First-principles data

According to r2SCAN+rVV10, Cs<sub>3</sub>I<sub>4</sub>NO<sub>3</sub>Zn (Pnma) has a Cs 5p orbital occupancy per atom of 6.0, an occupied Cs 5p band center relative to the valence band maximum of -6.78 eV, a Zn 3d orbital occupancy per atom of 10, an occupied Zn 3d band center relative to the valence band maximum of -5.84 eV, a N 2p orbital occupancy per atom of 1.8 and an occupied N 2p band center relative to the valence band maximum of -8.15 eV.